Crystal; System; Method; Remark; Result
InN(10-10) clean surface; reaction Mg (adatom) + In (top layer) → Mg (top layer) + In (adatom) (an adatom's exchange into the top layer), 1.61 nm² cell; HSE06-D3(BJ)//r2SCAN+rVV10; not checked against measurements; "reaction energy -0.98 eV; reaction energy (to the product, at the best site found) -1.38 eV"
the reaction SiHN(C(CH3)(NCH3))(CH3)* → Me-amd* + SiH* on Si-terminated NiSi2(111); Me-amd: N,N'-dimethylacetamidinate; optB88-vdW//rev-vdW-DF2; not checked against measurements; reaction energy (each species adsorbed separately) -0.01 eV
the reaction SiBr3CH3* → SiBr2CH3* + Br* on Si-terminated TaSi2(10-12); -; r2SCAN+rVV10//rev-vdW-DF2; not checked against measurements; reaction energy (each species adsorbed separately) -1.10 eV
Mo(NH3)Cl3* decomposition to Mo(NH3)Cl2* + Cl* over Mo/N-terminated β-Mo2N(001); -; rev-vdW-DF2; this method puts whole depositions too far uphill; reaction energy (each species adsorbed separately) -0.24 eV